DFT results

amorphous multicomponent oxide with In, Ga and Zn cations in a mole ratio of 1:4:1, nearest metal to an H on metal at an O vacancy holding one H (charge -1; with two electrons trapped on metals)
functional: r2SCAN ΔSCF
remark: not checked against measurements; a learned potential made the glass; some sites may ionize in a larger cell; some sites include a lasting rearrangement of the glass; most sites are probably less stable than at charge +1
scatter (1σ) of the core-level Ga 2p binding-energy shift (over 6 sites where that is Ga): 0.31 eV

a-GaZnO (Ga:Zn = 5:1), metal with a share of the trapped electrons at an O vacancy holding one H (charge -1; with two electrons trapped on metals)
functional: LAK ΔSCF on r2SCAN geometries
remark: not checked against measurements; a learned potential made the glass; most sites are probably less stable than at charge +1
scatter (1σ) of the core-level Ga 2p binding-energy shift (over 12 sites where that is Ga): 0.17 eV

amorphous multicomponent oxide with In, Ga and Zn cations in a mole ratio of 2:1:1, nearest metal to an H on metal at an O vacancy holding one H (charge -1; with two electrons trapped on metals)
functional: r2SCAN ΔSCF
remark: not checked against measurements; a learned potential made the glass; most sites may ionize in a larger cell; some sites aren't minima in HSE06; some sites include a lasting rearrangement of the glass; most sites are probably less stable than at charge +1
scatter (1σ) of the core-level Ga 2p binding-energy shift (over 6 sites where that is Ga): 0.33 eV

amorphous InGaZnO4 with a low mass density of 5.24 g cm⁻³, metal with a share of the trapped electrons at interstitial H (charge -1; with two electrons trapped on metals)
functional: r2SCAN ΔSCF
remark: not checked against measurements; a learned potential made the glass; most sites include a lasting rearrangement of the glass; most sites are probably less stable than at charge +1
scatter (1σ) of the core-level Ga 2p binding-energy shift (over 10 sites where that is Ga): 0.19 eV

amorphous In-Ga-Zn oxide (In:Ga:Zn = 1:3:6), nearest metal to an H on metal at an O vacancy holding one H (charge -1; with two electrons trapped on metals)
functional: r2SCAN ΔSCF
remark: not checked against measurements; a learned potential made the glass; some sites may ionize in a larger cell; most sites are probably less stable than at charge +1
scatter (1σ) of the core-level Ga 2p binding-energy shift (over 6 sites where that is Ga): 0.27 eV

a-InGaO (In:Ga = 3:1), metal with a share of the trapped electrons at an O vacancy holding one H (charge -1; with two electrons trapped on metals)
functional: HSE06 ΔSCF on r2SCAN geometries
remark: not checked against measurements; a learned potential made the glass; most sites may ionize in a larger cell; most sites are probably less stable than at charge +1
scatter (1σ) of the core-level Ga 2p binding-energy shift (over 6 sites where that is Ga): 0.28 eV

a-GaZnO (Ga:Zn = 2:1), nearest metal to an H on metal at an O vacancy holding one H (charge -1; with two electrons trapped on metals)
functional: r2SCAN ΔSCF
remark: not checked against measurements; a learned potential made the glass; most sites are probably less stable than at charge +1
scatter (1σ) of the core-level Ga 2p binding-energy shift (over 4 sites where that is Ga): 0.40 eV

a-GaZnO (Ga:Zn = 1:2), metal with a share of the trapped electrons at an O vacancy holding one H (charge -1; with two electrons trapped on metals)
functional: HSE06 ΔSCF on r2SCAN geometries
remark: not checked against measurements; a learned potential made the glass; some sites include a lasting rearrangement of the glass; most sites are probably less stable than at charge +1
scatter (1σ) of the core-level Ga 2p binding-energy shift (over 4 sites where that is Ga): 0.23 eV